Calculated properties

| formula | space group | system | method | remark | result |
|---|---|---|---|---|---|
| Ga4NP2As | #25 | neutral missing arsenic atom (VAs), 32-atom cell, from the pure elements | mBEEF | doubtful: it includes the strain energy of another functional's geometry | formation energy 2.47 eV |
| Co2Pt2Ni5 | C2/m | - | HISS | - | net spin moment 1.02 μB/atom |
| Mg4Sc3Ag | #123 | hafnium atom occupying a scandium lattice site (HfSc) (14-fold site), 1 in 12 | MS-B86bl | - | D(E) averaged from about 0.4 eV below to about 0.4 eV above E_F 0.761 states/eV per atom |
| Ag2ZnSiO4(100) | #82 | 9.9 Å film | PBEsol | - | calculated minimum vertical band gap 0.652 eV |
| Ti6Ir7Al16 | #225 | manganese atom occupying an iridium lattice site (MnIr) (site 1 of 2), 1 in 7 | optB86b-vdW | - | D(E) averaged from about 0.4 eV below to about 0.4 eV above E_F 0.589 states/eV per atom; spin polarisation of the electronic states near the Fermi level -7.68 %; net μ_spin per cell 2.683 Bohr magnetons; largest local spin magnetic moment μ_spin 1.924 Bohr magnetons |
| Ag2CdGeSe3Te(010) | #8 | 12.6 Å film | HSE06 | - | calculated minimum vertical band gap 1.626 eV |
| spinel Mg2VO4 | - | copper atom occupying a magnesium lattice site (Cu_Mg), 1 in 8 | optB88-vdW | - | D(E) averaged from about 0.4 eV below to about 0.4 eV above E_F 0.343 states/eV per atom; spin polarisation of the electronic states near the Fermi level 97.52 %; net μ_spin per cell 3 Bohr magnetons; largest local spin magnetic moment μ_spin 0.866 Bohr magnetons |
| Bi2SO6 | #15 | selenium atom occupying a sulfur lattice site (SeS), 1 in 4 | HSE06 | - | calculated widest band gap in the vicinity of the Fermi level 3.936 eV; calculated energy gap between occupied and unoccupied states 3.936 eV |
| palmierite-type Ba3Nb2O8 | - | arsenic atom occupying a niobium lattice site (AsNb), 1 in 4 | HSE06 | - | calculated widest band gap in the vicinity of the Fermi level 6.281 eV; calculated energy gap between occupied and unoccupied states 6.281 eV |
| Cu5In | P-62m | (10-10) surface, 15.9 Å film | r2SCAN | - | D(E) averaged from about 0.2 eV below to about 0.2 eV above E_F 0.321 states/eV per atom |
| CoIn4 | #166 | cadmium atom occupying an indium lattice site (CdIn) (12-fold site), 1 in 28 | HSE06 | - | D(E) averaged from about 0.4 eV below to about 0.4 eV above E_F 0.336 states/eV per atom |
| W4Sn2Te7SSe4 | #1 | - | rev-vdW-DF2 | - | average bond length from Te to its 3 closest atoms 2.868 Å |
| Cd4ZnHg3Se4Te4 | #8 | - | r2SCAN | doubtful: it includes the strain energy of another functional's geometry | ΔE_mix vs. R3m CdZnSeTe and R3m CdHgSeTe -3.091 meV/atom |
| CaYSe2 | #123 | sulfur atom occupying a selenium lattice site (SSe) (next to 4 Ca and 2 Y), 25% S | HSE06 | - | D(E) averaged from about 0.4 eV below to about 0.4 eV above E_F 0.261 states/eV per atom |
| Ti3Ga2N | #213 | carbon atom occupying a nitrogen lattice site (CN), 1 in 4 | r2SCAN | - | length of lattice vector a 6.854 Å; avg. dopant–NN distance (6 neighbors) 2.154 Å; change in cell volume per atom 0.855 % |
| InAlTe3 | #9 | cadmium atom occupying an aluminum lattice site (CdAl), 1 in 6 | r2SCAN | - | net μ_spin per cell 0.999 Bohr magnetons; largest local spin magnetic moment μ_spin 0.258 Bohr magnetons |